Computed values

compound	symmetry	method	remark	excess enthalpy over a mechanical mixture of F-43m HgSe and F-43m CdSe [meV atom⁻¹]
CdHgSe2	P-4m2	MS2	doubtful: it includes the strain energy of another functional's geometry	4.500